Task: estimate the RPBE result for Fe<sub>2</sub>CoPt<sub>2</sub>Mn<sub>2</sub>Ni (No. 12) (remark: doubtful: it includes the strain energy of another functional's geometry).
Answer: energy of mixing from Fe2CoPt2Ni3 and Fe2CoPt2Mn3 in the C2/m structure -15.41 meV/atom

Task: estimate the DFT (r2SCAN) result for Fe<sub>2</sub>CoPt<sub>2</sub>MnNi<sub>2</sub> (No. 12) (remark: doubtful: it includes the strain energy of another functional's geometry).
Answer: energy of mixing from Fe2CoPt2Ni3 and Fe2CoPt2Mn3 in the C2/m structure -44.28 meV/atom